r2SCAN+rVV10 run on monolayer MoS2 with 11.5 S per nm² replaced by O, simulation cell with a 1.40 nm² cross-section parallel to the surface (remark: from a provisional projection) finished: mean ICOHP of the intact Mo–S back bonds before modification, for surface Mo bonded to 3 O of the added atoms = -3.46 eV, ⟨ICOHP⟩ of intact Mo–S backbonds, after modification, surface Mo with 3 added O = -3.48 eV